DFT results

compound  symmetry  case  functional  remark  result
C40 tantalum digermanide(0001) surface  -  film 13.5 angstroms in thickness  DFT (PBE)  -  density of states within about 0.2 eV of the Fermi level 0.627 states/eV per atom
YScN₂  P3m1, #156  lead at the yttrium position (Pb_Y) (site 1 of 3), substitution level 1/9  DFT-LDA  doubtful: the moment doesn't fit the electron count, so bands are partly filled on this k-mesh  net spin moment of the cell 0.618 μB; largest spin moment on one atom 0.131 μB
CsRbSnCl₆  F-43m, #216  -  DFT (PBE)  doubtful: it includes the strain energy of another functional's geometry  energy of formation -1.53 eV/atom
ruthenium metal(0001) surface  -  film 6.4 angstroms in thickness  DFT (PBEsol)  -  mean distance to the nearest neighbour 2.571 Å; distance between the film's outermost nuclei 4.098 Å; shortest distance between two atoms 2.571 Å
ScZnAlO4  R3m  (11-20) surface, 8.0 Å film  HSEsol  -  theoretical smallest direct gap 4.822 eV
Ru6Ga5Al  Pmmm  Cu substituting for Ru (next to 8 Ga), 16.7% Cu  DFT (PBE)  doubtful  density of states within about 0.4 eV of the Fermi level 0.504 states/eV per atom
MgCdZn4O6  Cm  -  HSE06@PBE  -  theoretical widest gap near the Fermi level 2.361 eV; theoretical gap between filled and empty levels 2.361 eV
VOCl  Pmmn  Se substituting for Cl, under +1.5% of biaxial strain in the (001) plane, 25% Se  rVV10  -  net spin moment of the cell 7 μB
In₃As₂Sb  P3m1, #156  neutral arsenic vacancy defect (Vac_As) (site 1 of 4), 36-atom simulation cell  DFT-LDA  doubtful  net spin moment of the cell 0.269 μB; largest spin moment on one atom 0.044 μB
InAl₃PAs₃  Cm, #8  antimony at the arsenic position (Sb_As) (site 6 of 6), substitution level 1/18  HSE06@PBE  -  theoretical widest gap near the Fermi level 1.590 eV; theoretical gap between filled and empty levels 1.590 eV
InAlGaN₃  Cm, #8  -  HSE06@PBE  -  theoretical band gap 2.42 eV
Hf₈C₅  R-3m, #166  oxygen at the carbon position (O_C) (site 3 of 3), substitution level 1/10  MACE-MPA-0 (machine-learned potential)  -  substitution energy -3.67 eV
Al4PAsSb2  Cm  (010) surface, 4.1 Å film  DFT (r2SCAN)  -  ionization energy 5.74 eV
CaC2-type barium dioxide(001) surface  -  film 6.8 angstroms in thickness  LAK  -  theoretical band gap 3.09 eV
MgSnO2  Pm  Ga substituting for Mg (site 2 of 3), 1 in 6  PBEsol+D3(BJ)  doubtful  net spin moment of the cell 0.001 μB; largest spin moment on one atom 0.000 μB
w-BN  P63mc  (11-20) surface, 8.9 Å film  DFT (r2SCAN)  -  ionization energy 6.89 eV